Calculated properties

Compound & System & Method & Remark & Result \\
\hline
amorphous HfO$_{2}$ with 6.7 OH per 100 Å² of surface & reaction O-H* + MoO2Cl2 → O-MoO2Cl* + HCl at a full inhibitor layer of 3-hexyne (bound by hexyne + H* → C6H11*; 2.5 per nm²), less one molecule per cell,, 10 Pa gas pressure, 1.19 nm² cell & transition-state theory on rev-vdW-DF2//r2SCAN+rVV10 & not checked against measurements; one patch of a glass that a learned potential made; with estimated vibrations & E$_{a}$ for desorption of the gaseous product (Arrhenius, 400 °C) 0.44 eV; base-10 logarithm of the product desorption rate constant in s⁻¹ at 400 °C 12.4 \\
amorphous SiO$_{2}$ with 4.1 OH per 100 Å² of surface & reaction C10H23OSi* + H* → C10H24OSi at a full inhibitor layer of (dimethylamino)dimethyl(octyl)silane (bound by SiMe2(nOct)(NMe2) + H* → SiC10H23* + C2H7N; 2.8 per nm²), 1.45 nm² supercell & transition-state theory on ωB97M-V//r2SCAN+rVV10 & r2SCAN+rVV10 missed its lab check on layers' densities and losses; one patch of a glass that a learned potential made; the slab has a lower form; with estimated vibrations & E$_{a}$ for desorption of the gaseous product (Arrhenius, 250 °C) 1.21 eV; base-10 logarithm of the product desorption rate constant in s⁻¹ at 250 °C 7.8 \\
hydroxylated m-ZrO$_{2}$($\bar{1}$11) with 4.5 × 10¹⁴ bridging OH/cm² & reaction O-H* + Ru(EtCp)(dmpd) → O-Ru(EtCp)* + Hdmpd (Ru(EtCp)(dmpd) = (2,4-dimethylpentadienyl)(ethylcyclopentadienyl)ruthenium), 10 Pa gas pressure, 1.33 nm² cell & transition-state theory on optB88-vdW//r2SCAN+rVV10 & not checked against measurements & E$_{a}$ for desorption of the gaseous product (Arrhenius, 250 °C) 0.78 eV; base-10 logarithm of the product desorption rate constant in s⁻¹ at 250 °C 11.5 \\
amorphous TiO2 with 4.1 OH per nm², carrying the product of O-H* + Mo(NMe2)4 → O-Mo(NMe2)3* + HNMe2 & reaction Mo(NMe2)3* + H2 → MoH(NMe2)2* + HNMe2, 1.46 nm² cell, gas at 10 Pa & transition-state theory on rev-vdW-DF2//r2SCAN+rVV10 & not checked against measurements; its electronic state is in doubt; one patch of a glass that a learned potential made; the precursor's own reaction is doubtful & E$_{a}$ for desorption of the gaseous product (Arrhenius, 250 °C) 1.38 eV; base-10 logarithm of the product desorption rate constant in s⁻¹ at 250 °C 4.1 \\
amorphous Al$_{2}$O$_{3}$ with 7.2 OH per 100 Å² of surface & reaction O-H* + SiMe2(C2H4CF3)(NMe2) → O-SiMe2(C2H4CF3)* + HNMe2 (SiMe2(C2H4CF3)(NMe2) = (dimethylamino)dimethyl(3,3,3-trifluoropropyl)silane), 10 Pa gas pressure, 1.11 nm² cell & transition-state theory on HSE06-D3(BJ)//r2SCAN+rVV10 & not checked against measurements; one patch of a glass that a learned potential made; the slab has a lower form & E$_{a}$ for desorption of the gaseous product (Arrhenius, 250 °C) 0.72 eV; base-10 logarithm of the product desorption rate constant in s⁻¹ at 250 °C 10.2 \\
clean copper (111) surface & reaction [C2H4S2]H* + HfCl4 → [C2H4S2]HfCl3* + HCl at a full inhibitor layer of 1,2-ethanedithiol (bound by ethanedithiol → C2H5S2* + ½ H2; 6.1 per nm²), 10 Pa gas pressure, 1.48 nm² cell & transition-state theory on optB88-vdW//r2SCAN+rVV10 & not checked against measurements; the separated products may be too high; with estimated vibrations & E$_{a}$ for desorption of the gaseous product (Arrhenius, 250 °C) 0.36 eV; base-10 logarithm of the product desorption rate constant in s⁻¹ at 250 °C 11.3 \\
amorphous Si3N4 with 4.3 NH2 and 4.3 NH per nm² & reaction [C2H5S2]* + Ru(tmm)(CO)3 → [C2H5S2]Ru(tmm)(CO)2* + CO (Ru(tmm)(CO)3 = tricarbonyl(trimethylenemethane)ruthenium) at a full inhibitor layer of 1,2-ethanedithiol (bound by ethanedithiol + NH2* → C2H5S2* + NH3; 3.4 per nm²), 1.16 nm² cell, gas at 10 Pa & transition-state theory on optB88-vdW//r2SCAN+rVV10 & not checked against measurements; its edge-sharing tetrahedra may be unusually reactive; one patch of a glass that a learned potential made; the reference layer relaxed to a lower form; the slab has a lower form; with estimated vibrations & E$_{a}$ for desorption of the gaseous product (Arrhenius, 250 °C) 0.19 eV; base-10 logarithm of the product desorption rate constant in s⁻¹ at 250 °C 12.4 \\
Cu2O(100) with 5.6 bridging OH per nm² (a model of copper's native oxide), carrying the product of O-H* + Mo(NtBu)2(NMe2)2 → O-Mo(NtBu)2(NMe2)* + HNMe2 & reaction Mo(NtBu)2(NMe2)* + H2 → MoH(NtBu)2* + HNMe2, 10 Pa gas pressure, 1.43 nm² cell & transition-state theory on rev-vdW-DF2//r2SCAN+rVV10 & not checked against measurements & E$_{a}$ for desorption of the gaseous product (Arrhenius, 250 °C) 0.68 eV; base-10 logarithm of the product desorption rate constant in s⁻¹ at 250 °C 11.0 \\
AlN(0001), with NH2 on three in four of the top Al atoms and NH3 on the rest, carrying the product of N-H* + RuCp2 → N-Ru(C5H5)* + CpH & reaction Ru(C5H5)* + H2 → RuH* + CpH, 10 Pa gas pressure, 1.00 nm² cell & transition-state theory on HSE06-D3(BJ)//r2SCAN+rVV10 & not checked against measurements; a structure isn't fully relaxed; the polar slab has an unscreened field; the reference surface relaxed to a lower form & E$_{a}$ for desorption of the gaseous product (Arrhenius, 250 °C) 1.92 eV; base-10 logarithm of the product desorption rate constant in s⁻¹ at 250 °C -0.5 \\
clean molybdenum (110) surface & reaction C9H13O3Si* + H2 → SiPh(OMe)3 + H* at a full inhibitor layer of trimethoxy(phenyl)silane (bound by SiPh(OMe)3 → SiC9H13O3* + ½ H2; 1.3 per nm²), 10 Pa gas pressure, 1.54 nm² cell & transition-state theory on optB88-vdW//r2SCAN+rVV10 & r2SCAN+rVV10 missed its lab check on layers' densities and losses & E$_{a}$ for desorption of the gaseous product (Arrhenius, 250 °C) 3.63 eV; base-10 logarithm of the product desorption rate constant in s⁻¹ at 250 °C -12.6 \\
clean tungsten (110) surface & reaction CHO2* + H2 → HCOOH + H* at a full inhibitor layer of HCOOH (bound by HCOOH → CHO2* + ½ H2; 7.4 per nm²), 10 Pa gas pressure, 1.48 nm² cell & transition-state theory on r2SCAN+rVV10 & this method missed its lab check on layers' densities and losses & E$_{a}$ for desorption of the gaseous product (Arrhenius, 250 °C) 1.10 eV; log10 of the product desorption prefactor in s⁻¹ (250 °C) 17.3; base-10 logarithm of the product desorption rate constant in s⁻¹ at 250 °C 6.8 \\
wurtzite CoO(0001) with 5.7 bridging OH per nm² (a model of cobalt's native oxide), carrying the product of MoOF4 → MoOF3* + F* & reaction MoOF3* + H2 → MoHOF2* + HF, 10 Pa gas pressure, 1.40 nm² cell & transition-state theory on optB88-vdW//r2SCAN+rVV10 & not checked against measurements; its electronic state is in doubt; the precursor's own reaction is doubtful; this method nearly closes the oxide's gap & E$_{a}$ for desorption of the gaseous product (Arrhenius, 250 °C) 0.44 eV; base-10 logarithm of the product desorption rate constant in s⁻¹ at 250 °C 11.8 \\
amorphous MoO3 with 4.1 OH per nm² (a model of molybdenum's native oxide) & reaction [C2H5O]* + HfCl4 → Cl* + [C2H5O]HfCl3 at a full inhibitor layer of ethanol (bound by EtOH + OH* → C2H5O* + H2O; 3.4 per nm²), 1.46 nm² cell, gas at 10 Pa & transition-state theory on ωB97M-V//r2SCAN+rVV10 & not checked against measurements; one patch of a glass that a learned potential made; with estimated vibrations & E$_{a}$ for desorption of the gaseous product (Arrhenius, 250 °C) 1.01 eV; base-10 logarithm of the product desorption rate constant in s⁻¹ at 250 °C 9.9 \\
bare TiC(100) & reaction [C4H9S]* + Hf(NMe2)4 → NMe2* + [C4H9S]Hf(NMe2)3 (Hf(NMe2)4 = tetrakis(dimethylamido)hafnium) at a full inhibitor layer of butanethiol (bound by BuSH → C4H9S* + H*; 2.5 per nm²), less one molecule per cell,, 1.21 nm² cell, gas at 10 Pa & transition-state theory on rev-vdW-DF2//r2SCAN+rVV10 & not checked against measurements; the separated products may be too high; with estimated vibrations & E$_{a}$ for desorption of the gaseous product (Arrhenius, 250 °C) 1.58 eV; base-10 logarithm of the product desorption rate constant in s⁻¹ at 250 °C 6.7 \\
amorphous Ta2O5 with 4.7 OH per nm² & reaction O-H* + SiMe3(NMe2) → O-SiMe3* + HNMe2 (SiMe3(NMe2) = (dimethylamino)trimethylsilane), 1.27 nm² cell, gas at 10 Pa & transition-state theory on r2SCAN+rVV10 & not checked against measurements; one patch of a glass that a learned potential made; the slab has a lower form & E$_{a}$ for desorption of the gaseous product (Arrhenius, 250 °C) 0.38 eV; log10 of the product desorption prefactor in s⁻¹ (250 °C) 16.0 \\
amorphous WO$_{3}$ with 4.1 OH/nm² (model of the native oxide on W) & reaction O-H* + MoCl5 → O-MoCl4* + HCl at a full inhibitor layer of acetic acid (bound by AcOH + OH* → C2H3O2* + H2O; 3.4 per nm²), 10 Pa gas pressure, 1.46 nm² cell & transition-state theory on optB88-vdW//r2SCAN+rVV10 & not checked against measurements; a product has no bond to the surface, and might desorb; a surface atom is drawn up, over an unknown barrier; may be too low, as electrons probably enter the slab's coarsely sampled conduction band; one patch of a glass that a learned potential made; with estimated vibrations & E$_{a}$ for desorption of the gaseous product (Arrhenius, 400 °C) 0.30 eV; base-10 logarithm of the product desorption rate constant in s⁻¹ at 400 °C 12.5 \\
NH-functionalized TiN(111) with all sites of the next N plane taken by NH & reaction Ru(tmm)(CO)3 → Ru(tmm)(CO)2* + CO (Ru(tmm)(CO)3 = tricarbonyl(trimethylenemethane)ruthenium), 10 Pa gas pressure, 0.93 nm² cell & transition-state theory on r2SCAN+rVV10 & not checked against measurements; a product has no bond to the surface, and might desorb & E$_{a}$ for desorption of the gaseous product (Arrhenius, 250 °C) 0.12 eV; log10 of the product desorption prefactor in s⁻¹ (250 °C) 13.9; base-10 logarithm of the product desorption rate constant in s⁻¹ at 250 °C 12.7 \\
2×1 reconstruction of Si(100) with one OH and one H coadsorbed on each dimer and OH at the same end of every dimer in a row & reaction O-H* + MoCl5 → O-MoCl4* + HCl at a full inhibitor layer of (dimethylamino)trimethylsilane (bound by SiMe3(NMe2) + H* → SiC3H9* + C2H7N; 3.4 per nm²), less one molecule per cell,, 10 Pa gas pressure, 1.18 nm² cell & transition-state theory on r2SCAN+rVV10 & not checked against measurements; with estimated vibrations & E$_{a}$ for desorption of the gaseous product (Arrhenius, 400 °C) 0.17 eV; log10 of the product desorption prefactor in s⁻¹ (400 °C) 14.4; base-10 logarithm of the product desorption rate constant in s⁻¹ at 400 °C 13.1 \\
amorphous InGaZnO4 with 6.9 OH per nm² & reaction Mo(PhEt)2 → Mo(PhEt)* + PhEt (Mo(PhEt)2 = bis(ethylbenzene)molybdenum), 1.16 nm² cell, gas at 10 Pa & transition-state theory on rev-vdW-DF2//r2SCAN+rVV10 & not checked against measurements; one patch of a glass that a learned potential made; the slab has a lower form & E$_{a}$ for desorption of the gaseous product (Arrhenius, 250 °C) 0.40 eV; base-10 logarithm of the product desorption rate constant in s⁻¹ at 250 °C 12.8 \\
clean ruthenium (0001) surface & reaction [C6H5N]H* + Hf(NEtMe)4 → [C6H5N]Hf(NEtMe)3* + HNEtMe (Hf(NEtMe)4 = tetrakis(ethylmethylamido)hafnium) at a full inhibitor layer of aniline (bound by aniline → C6H6N* + ½ H2; 1.9 per nm²), 10 Pa gas pressure, 1.57 nm² cell & transition-state theory on rev-vdW-DF2//r2SCAN+rVV10 & not checked against measurements; with estimated vibrations & E$_{a}$ for desorption of the gaseous product (Arrhenius, 250 °C) 0.76 eV; base-10 logarithm of the product desorption rate constant in s⁻¹ at 250 °C 13.0 \\
hydroxylated (0001) surface of wurtzite ZnO with 5.6 bridging OH groups per nm² & reaction Mo(CO)6 → Mo(CO)5* + CO, 10 Pa gas pressure, 1.08 nm² cell & transition-state theory on r2SCAN+rVV10 & not checked against measurements; the polar slab has an unscreened field & E$_{a}$ for desorption of the gaseous product (Arrhenius, 250 °C) 0.25 eV; log10 of the product desorption prefactor in s⁻¹ (250 °C) 14.9; base-10 logarithm of the product desorption rate constant in s⁻¹ at 250 °C 12.5 \\
hydroxylated hexagonal La$_{2}$O$_{3}$(0001) (10.0 OH/nm²) & reaction Ru(dmbd)(CO)3 → Ru(dmbd)(CO)2* + CO (Ru(dmbd)(CO)3 = tricarbonyl(2,3-dimethylbutadiene)ruthenium), 10 Pa gas pressure, 1.20 nm² cell & transition-state theory on optB88-vdW//r2SCAN+rVV10 & not checked against measurements; the slab has a lower form; the surface has many forms, and lower ones may exist & E$_{a}$ for desorption of the gaseous product (Arrhenius, 250 °C) 0.21 eV; base-10 logarithm of the product desorption rate constant in s⁻¹ at 250 °C 11.8 \\
Si$_{0.5}$Ge$_{0.5}$(100) with OH on each dimer's Si and H on its Ge, on alternate sides of the row & reaction O-H* + HfCl4 → O-HfCl3* + HCl, 10 Pa gas pressure, 1.22 nm² cell & transition-state theory on HSE06-D3(BJ)//r2SCAN+rVV10 & not checked against measurements; one random arrangement of the alloy & E$_{a}$ for desorption of the gaseous product (Arrhenius, 250 °C) 0.39 eV; base-10 logarithm of the product desorption rate constant in s⁻¹ at 250 °C 11.8 \\
hydroxylated rutile SnO$_{2}$(110) surface, terminal OH density 4.7 nm⁻² and bridging OH density 4.7 nm⁻² & reaction C3H9OSi* + H* → C3H10OSi at a full inhibitor layer of (dimethylamino)trimethylsilane (bound by SiMe3(NMe2) + H* → SiC3H9* + C2H7N; 2.3 per nm²), 1.29 nm² supercell & transition-state theory on optB88-vdW//r2SCAN+rVV10 & r2SCAN+rVV10 missed its lab check on layers' densities and losses; sensitive to the slab's thickness & E$_{a}$ for desorption of the gaseous product (Arrhenius, 250 °C) 2.11 eV; base-10 logarithm of the product desorption rate constant in s⁻¹ at 250 °C -1.5 \\